| Crystal | Case | Method | Remark | Result |
|---|---|---|---|---|
| MoO(NH)(OH)Cl2 adsorbed on Mo/N-terminated β-Mo2N(001) | - | RPBE//rev-vdW-DF2 | the same calculation in rev-vdW-DF2 missed its lab check | formation energy E_f with respect to solid molybdenum and gaseous HCl, NH3, H2O and H2 -3.86 eV |
| Co/Si-terminated CoSi2(110) with adsorbed C2 | - | r²SCAN+rVV10//rev-vdW-DF2 | the same calculation in rev-vdW-DF2 missed its lab check | formation energy with CH4(g) and H2(g) as reference states 3.99 eV |
| COOH* on Mo(111) | - | rev-vdW-DF2 | this method missed its lab check | formation energy relative to H2O(g), CH4(g) and H2(g) 0.48 eV |
| Nb(cyclo[CCHCHCHCH])Cp adsorbed on Si-terminated NbSi2(10-12) | - | r²SCAN+rVV10//rev-vdW-DF2 | the same calculation in rev-vdW-DF2 missed its lab check | formation energy with Nb(s), CH4(g) and H2(g) as reference states 10.31 eV |
| interstitial F in amorphous In-Ga-Zn oxide (In:Ga:Zn = 2:3:1) | at a site where it rests at charge -1 as a fluoride ion, with F bonded to Zn at 2.10 Å, In at 2.18 Å, In at 2.55 Å, In at 2.63 Å, Fermi level at the conduction band minimum, against ½F2 | HISS | a learned potential made the glass; not checked against measurements; one site in one model | formation energy of the defect in the -1 charge state -3.68 eV |
| CH3C(O)NC* on Rh(111) | - | optB88-vdW//rev-vdW-DF2 | the same calculation in rev-vdW-DF2 missed its lab check | ΔEf [CH4(g)/NH3(g)/H2O(g)/H2(g) reference] 3.19 eV |
| CH2CHC(ads) on Al-terminated CuAl2(001), θ phase | - | RPBE//rev-vdW-DF2 | the same calculation in rev-vdW-DF2 missed its lab check | formation energy with CH4(g) and H2(g) as reference states 3.81 eV |
| Al/Ir-terminated IrAl(110) with adsorbed CH3CNCH | - | r²SCAN+rVV10//rev-vdW-DF2 | the same calculation in rev-vdW-DF2 missed its lab check | formation energy relative to CH4(g), NH3(g) and H2(g) 3.66 eV |
| Al/Co-terminated CoAl(110) with adsorbed AlCl4 | - | r²SCAN+rVV10//rev-vdW-DF2 | the same calculation in rev-vdW-DF2 missed its lab check; a bond is so stretched that an adsorbate may be little more than its pieces; some starts fell apart, so it may be short-lived; the slab's lower magnetic state isn't used | formation energy with Al(s), HCl(g) and H2(g) as reference states -7.04 eV |
| SiBr2N(CH3)2/TiSi(210) (Si termination, lattice parameters b < c < a) | - | RPBE//rev-vdW-DF2 | the same calculation in rev-vdW-DF2 missed its lab check; some starts fell apart, so it may be short-lived | E_f vs. CH4(g), NH3(g), SiH4(g), HBr(g) and H2(g) 0.02 eV |
| self-trapped holes (a peroxide at charge +2) in amorphous In-Zn oxide (In:Zn = 2:1) | on atoms within a few Å of an O site at the top of the valence band, originally bonded to Zn at 1.89 Å, Zn at 1.90 Å, Zn at 1.94 Å, Zn at 2.02 Å, Fermi level at the conduction band minimum, against the perfect film | HISS | a learned potential made the glass; not checked against measurements, and a related check on crystals missed; one site in one model | formation energy of the defect in the +2 charge state 3.21 eV |
| F on O's site in amorphous In-Ga oxide (In:Ga = 2:1) | mean over 3 sites with 3 In around the defect's anion, Fermi level at the conduction band minimum, against ½F2 and ½O2 | HSE06 | a learned potential made the glass; not checked against measurements; some of its traps are shallow in r2SCAN, and may ionise in a larger cell | formation energy of the defect in the -1 charge state 1.32 eV |